Simulation summary

A Si vacancy with added H (charge +1; 3.1 Å into the Si from the interface; nearest its centre are H at 0.6 Å, Si at 1.9 Å and Si at 2.1 Å) in a stack of SiO₂/Si(001) (model 3) was studied in PBEsol on HSE06 geometries (remark: atoms' shifts narrowly missed their lab check; one small model of the interface; atoms move off their sites), where its initial-state Si 2p binding-energy shift caused by the defect (one atom 3.5 Å from the defect's centre) equals 0.10 eV, its initial-state Si 2p binding-energy shift caused by the defect (one atom 3.6 Å from the defect's centre, the 3rd highest in value of 3 sorts there) equals 0.00 eV, its initial-state Si 2p binding-energy shift caused by the defect (one atom 3.6 Å from the defect's centre, the 2nd highest in value of 3 sorts there) equals 0.24 eV, its initial-state Si 2p binding-energy shift caused by the defect (one atom 3.6 Å from the defect's centre, the highest in value of 3 sorts there) equals 0.33 eV, its initial-state Si 2p binding-energy shift caused by the defect (one atom 3.8 Å from the defect's centre) equals 0.14 eV and its initial-state Si 2p binding-energy shift caused by the defect (one atom 3.9 Å from the defect's centre) equals 0.36 eV.